monoclinic In(SeO3)F in P2_1/m, #11 by DFT (r2SCAN) -> static dielectric constant 7.8
monoclinic NaH2AsO4·H2O in P2_1/m, #11, holes by HSE06 + SOC (remark: The holes are so heavy that they may hop rather than move in bands, which the calculation assumes) -> Seebeck coefficient at 300 K and a carrier concentration of 1e+18 cm⁻³ 780 μV/K, Seebeck coefficient at 300 K and a carrier concentration of 1e+19 cm⁻³ 582 μV/K, Seebeck coefficient at 300 K and a carrier concentration of 1e+20 cm⁻³ 384 μV/K, Seebeck coefficient at 300 K and a carrier concentration of 1e+21 cm⁻³ 189 μV/K
orthorhombic GaSnON in Pca2_1, #29 by r2SCAN+rVV10 -> Ga RMS displacement per axis at 0 K 0.037 Å, Sn RMS displacement per axis at 0 K 0.037 Å, O RMS displacement per axis at 0 K 0.058 Å, N RMS displacement per axis at 0 K 0.050 Å
tetragonal Ba2ZnF6 in I4/mmm, #139, mobile electrons by HSE06 + SOC -> Seebeck coefficient at 600 K and a carrier concentration of 1e+18 cm⁻³ -511 μV/K, Seebeck coefficient at 600 K and a carrier concentration of 1e+19 cm⁻³ -315 μV/K, Seebeck coefficient at 600 K and a carrier concentration of 1e+20 cm⁻³ -137 μV/K